Calculated properties

r2SCAN on r2SCAN+rVV10 geometries run on Si(100)-(2×1), with one H on each dimer atom, O atom (in C7H7O; bonded to C, and to Si of the surface) of reacted benzaldehyde (turned into C7H7O (with H from the slab, on Si)), coverage 0.85 per nm² (remark: other products may be lower) finished: Bader effective charge of oxygen in the ground state = -1.39 e, Bader charge of O with the core hole (hole charge included) = -0.81 e, ΔN_Bader of the adsorbate (core-hole state minus ground state, overestimates charge transfer) = 0.20
r2SCAN on r2SCAN+rVV10 geometries run on OH-terminated α-cristobalite SiO2(101) bearing 4.9 single Si–OH groups per square nanometer, surface O atom (bonded to H and Si, and to Hf of the adsorbate; level with the adsorbate-free surface's top heavy atom) beside the adsorbed product of the step O-HfCl3* + glycol → O-HfCl2(OCH2CH2OH)* + HCl (earlier: HfCl4 binds at O-H and loses Cl as HCl), coverage 0.61 × 10¹⁴ cm⁻² (remark: the product may have lower forms) finished: Bader effective charge of oxygen in the ground state = -1.45 e, Bader charge of O with the core hole (hole charge included) = -0.89 e
r2SCAN on r2SCAN+rVV10 geometries run on clean α-Al2O3(0001) surface, O atom (bonded to H and C; donating an H bond to O) of intact adsorbed hexafluoroacetylacetone (enol), coverage 0.73 × 10¹⁴ cm⁻² (remark: at best metastable, as a reacted form is lower; a bond of the surface opens) finished: Bader effective charge of oxygen in the ground state = -1.21 e, Bader charge of O with the core hole (hole charge included) = -0.72 e, ΔN_Bader of the adsorbate (core-hole state minus ground state, overestimates charge transfer) = 0.17
r²SCAN run on ZrHfO4 [Pc, no. 7], point defect Pt_Hf, polar orthorhombic phase, Hf and Zr in alternate (001) planes, charge 0, atom: O with 1 Pt at 2.00 Å and 2 Zr at 2.04 to 2.21 Å, 2.0 Å from the defect finished: ground-state partial charge on oxygen from Bader analysis = -1.12 e, change in O Bader charge relative to the perfect crystal = 0.20 e
r²SCAN run on rock-salt MgO, V_O–V_O center, charge 0, atom: O with 6 Mg at 2.10 to 2.11 Å, 3.0 Å from the defect (remark: leaves out electrons in basins with no nucleus) finished: ground-state partial charge on oxygen from Bader analysis = -1.68 e, change in O Bader charge relative to the perfect crystal = -0.01 e
r2SCAN on r2SCAN+rVV10 geometries run on hydroxylated monoclinic HfO2(-111), with 2.3 terminal OH and 2.3 bridging OH per nm², surface O atom (bonded to H and Hf, and to Si of the adsorbate; 0.1 Å above the adsorbate-free surface's top heavy atom) beside intact adsorbed SiF4, coverage 0.76 per nm² finished: Bader effective charge of oxygen in the ground state = -1.38 e, Bader charge of O with the core hole (hole charge included) = -0.85 e
r2SCAN on r2SCAN+rVV10 geometries run on surface-hydroxylated anatase TiO2(001) (4.7 OH_t/nm²), surface O atom (bonded to H and Ti, and to Ti of the adsorbate; 0.5 Å above the adsorbate-free surface's top heavy atom) beside the adsorbed product of the step O-TiCl3* + H2O → O-TiCl2(OH)* + HCl (earlier: TiCl4 binds at O-H and loses Cl as HCl), coverage 0.78 × 10¹⁴ cm⁻² (remark: the real surface's full reconstruction is left out; the product may have lower forms) finished: Bader effective charge of oxygen in the ground state = -1.28 e, Bader charge of O with the core hole (hole charge included) = -0.80 e
r²SCAN run on cubic Y2O3 [Ia-3], Ge on Y's site, charge +1, on the Y site with 6 O at 2.25 to 2.33 Å, atom: O with 1 Ge at 1.82 Å and 3 Y at 2.50 to 2.55 Å, 1.8 Å from the defect finished: ground-state partial charge on oxygen from Bader analysis = -1.38 e, change in O Bader charge relative to the perfect crystal = 0.09 e
r²SCAN run on β-Ga2O3 [C2/m, no. 12], point defect C_O, charge +4, on the O site with 3 Ga at 1.84 to 1.94 Å, atom: O with 1 C at 1.28 Å and 1 Ga at 2.17 Å, 1.3 Å from the defect finished: ground-state partial charge on oxygen from Bader analysis = -1.28 e, change in O Bader charge relative to the perfect crystal = 0.03 e
r²SCAN run on 4H-SiC, O_C–O_C center, 4H polytype, charge +2, on the C site with 4 Si at 1.88 to 1.90 Å, atom: O with 3 Si at 1.80 to 1.83 Å, part of the defect finished: ground-state partial charge on oxygen from Bader analysis = -1.70 e
r2SCAN on r2SCAN+rVV10 geometries run on Ir(111) (clean surface), O atom (bonded to H and O, and to Ir of the surface) of intact adsorbed H2O2, coverage 0.98 × 10¹⁴ cm⁻² (remark: at best metastable, as a reacted form is lower) finished: Bader effective charge of oxygen in the ground state = -0.66 e, Bader charge of O with the core hole (hole charge included) = -0.55 e, ΔN_Bader of the adsorbate (core-hole state minus ground state, overestimates charge transfer) = 0.73
r²SCAN run on ZnGaInO4 [P2/m, no. 10], Al_Zn–V_Zn center, Ga and Zn ordered in rows, charge -1, atom: O with 1 Al at 1.82 Å and 2 Ga at 1.93 to 1.94 Å, 1.8 Å from the defect finished: ground-state partial charge on oxygen from Bader analysis = -1.42 e, change in O Bader charge relative to the perfect crystal = -0.12 e